{"compound": "a free-standing (111) film of 5 cation layers cut from cubic P-43m ZrO2", "system": "at -3% biaxial strain, bare, held to its symmetry", "method": "r2SCAN+rVV10", "remark": "not checked against measurements; keeps its phase only while its symmetry is held", "mean cation–O bond length for 3-coordinate O on the negatively polarized surface [angstrom]": 2.19, "mean QTAIM charge of O coordinated by 3 cations at the negative-polarization surface [e]": -1.34, "mean cation–O bond length for 4-coordinate O on the negatively polarized surface [angstrom]": 2.19, "mean QTAIM charge of O coordinated by 4 cations at the negative-polarization surface [e]": -1.35}
{"compound": "tetragonal P42/nmc Hf0.5Zr0.5O2 (100) film sandwiched between Mo(110) electrodes under short-circuit conditions", "system": "8 cation planes thick, ordered alloy, clamped to the polar phase's lattice, pseudocubic indices, fourfold axis in the plane along the polar phase's long axis, bcc Mo strained to fit the film, abrupt single-domain model, at the wider of its two interfaces", "method": "r2SCAN+rVV10", "remark": "not checked against measurements", "areal density of Hf(film)–Mo(electrode) contacts [per nm²]": 13.9, "shortest contact distance between film Hf and electrode Mo atoms [angstrom]": 3.01, "average Hf(film)–Mo(electrode) contact distance [angstrom]": 3.38}
{"compound": "fcc Rh(111)/TiN(111)/fcc Rh(111) junction with 7 atomic layers of Ti-terminated rock-salt TiN", "system": "stacking sequence from the bottom, 9:7:9 surface-cell match, coherency strain at most 1.2%, relative azimuthal rotation of close-packed rows between neighbours 19° then 19°, twin relationship between the leads", "method": "DFT (r2SCAN)", "remark": "this method missed its lab check; an idealized interface", "thermodynamic work of adhesion, upper rhodium on TiN [J/m^2]": 5.50}
{"compound": "gas-phase ion-pair formation e⁻ + InH3(OMe2) → InH3⁻ + Me2O⁺ + e⁻", "method": "PBE0-D3(BJ)//ωB97X-D3(BJ)", "remark": "not checked against measurements", "minimum energy thermochemically required for the reaction at 0 K [eV]": 9.53}
{"compound": "fourth transition state in the aqueous cleavage of the Si-O bond of Si(OSiH3)2F-OSiH3 (a cluster model of SiO2) by water (helped by H2PO4⁻)", "system": "3 further explicit waters, etchant at 1 mol/L, associative path; at this point: Si-O breaks", "method": "ωB97M-V/SMD//B3LYP-D4", "WBI of the Si–O bond to the leaving group": 0.20, "IAO-derived charge of the silicon center [e]": 1.95, "IAO charge on the leaving O [e]": -0.87}
{"compound": "the aqueous oxidation of the Ge-Si bond of Ge(SiH3)(OH)2-SiH3 (a cluster model of SiGe) by HO2⁻", "system": "3 further explicit waters, etchant at 1 mol/L, multistep oxidation", "method": "ωB97M-V/SMD//B3LYP-D4", "remark": "this method missed its lab check; another path, with a much lower barrier, may be taken instead; ωB97M-V's barriers for Ge and SiGe are far above those from measured etch rates", "gas-phase electronic contribution to the activation free energy at 25 °C [kJ mol⁻¹]": 53.1, "implicit-solvent correction to the activation free energy at 25 °C [kJ mol⁻¹]": -9.5, "ZPE part of the Gibbs barrier (25 °C) [kJ mol⁻¹]": -4.8, "ΔH‡_thermal (25 °C, excl. ZPE) [kJ mol⁻¹]": 0.1, "entropic contribution (−TΔS‡) to the Gibbs free energy of activation at 25 °C [kJ mol⁻¹]": 1.1}
{"compound": "gas-phase dissociation Ta(NMe2)4 → Ta(NMe2)3 + NMe2", "method": "B2GP-PLYP-D3(BJ)//ωB97X-D3(BJ)", "remark": "not checked against measurements", "BDE(0 K) [eV]": 3.62}
{"compound": "gas-phase reaction e + GeBr2I → GeBr2 + I⁺ + 2e", "method": "ωB97M-V//ωB97X-D3(BJ)", "remark": "not checked against measurements", "minimum energy thermochemically required for the reaction at 0 K [eV]": 11.09}
{"compound": "a regular Si-Si bond with added 2 H near the interface of SiO2 on Si(001)", "system": "0.2 Å into the amorphous SiO2 from interface 2", "method": "HISS", "remark": "one site in one model; one charge is only metastable; the passivant doesn't stay bonded at the defect; the same calculation in HSE06 missed its lab check", "(+2/0) charge transition level above the Si VBM [eV]": -0.45}
{"compound": "a free-standing (101) film of 8 cation layers cut from polar orthorhombic (Pca21) HfO2", "system": "polar axis c, 1×2 cell, with 1 × (F⁻ added on the positive face and O replaced by F on the negative face) per 73 Å² cell", "method": "r2SCAN+rVV10", "remark": "not checked against measurements", "bulk-normalized polar displacement at the slab center (component along the bulk polarization) [%]": 83, "in-plane polar displacement of cations relative to anions at the film centre (magnitude) [angstrom]": 0.187, "mid-film polar displacement δz (cations relative to anions, z toward the positive face) [angstrom]": 0.150}
{"compound": "Sr/1H-MoS2 free-standing monolayer with two adjacent top-face S monovacancies (one Sr atom)", "system": "at its adsorption site for approach from above, sheet supercell of 79 atoms", "method": "HSE06+rVV10 on r2SCAN+rVV10 geometries", "energy of the highest occupied state referenced to the atom-side vacuum level [eV]": -4.96, "LUMO level, with the atom-side vacuum level as zero [eV]": -3.92}
{"compound": "gas-phase dissociative ionization e⁻ + SiH(OEt)3 → Si(OEt)3 + H⁺ + 2 e⁻", "method": "r2SCAN-D4//ωB97X-D3(BJ)", "remark": "not checked against measurements", "minimum energy thermochemically required for the reaction at 0 K [eV]": 17.50}
{"compound": "3C-CSi", "space_group": "F-43m, cubic", "system": "B_i center, charge state +1, free-carrier scattering neglected", "method": "PBEsol (partly with r2SCAN force constants) + T-matrix and Boltzmann transport", "remark": "the same calculation in r2SCAN missed its lab check on dopants that give free carriers; the defect's scattering is probably a little low; may not be converged in the phonon mesh; from a small supercell, whose images affect the defect strongly", "threshold defect concentration (10% decrease in lattice thermal conductivity κ_lat, 300 K) [cm⁻³]": 1e+19, "threshold defect concentration (50% decrease in lattice thermal conductivity κ_lat, 300 K) [cm⁻³]": 2e+20}
{"compound": "the reaction Mo(C6H6)(NH2)* → Mo(C6H6)* + NH2* on Mo/N-terminated β-Mo2N(001)", "method": "optB88-vdW//rev-vdW-DF2", "remark": "this method puts whole depositions too far uphill", "reaction energy E_rxn, non-interacting separate adsorbates [eV]": 0.28}
{"compound": "TiN (100), bare", "system": "reaction [C6H3N3]H* + RuO4 → [C6H3N3]ORuO2(OH)* at a full inhibitor layer of benzotriazole (bound by benzotriazole → C6H4N3* + ½ H2; 5.0 per nm²), A = 1.78 nm², P = 10 Pa", "method": "transition-state theory on optB88-vdW//r2SCAN+rVV10", "remark": "not checked against measurements; from a constrained structure, not a true saddle; the true top may be higher; with estimated vibrations", "log kb (base 10, backward reaction, s⁻¹) at 250 °C": -0.1, "log10 of the reactive sticking probability at 250 °C": -4.4}
{"compound": "unimolecular decomposition of TaS2(g) to TaS(g) and S(g)", "method": "B2GP-PLYP-D3(BJ)//ωB97X-D3(BJ)", "remark": "not checked against measurements; a ground state's spin is unsure", "BDE(0 K) [eV]": 5.40}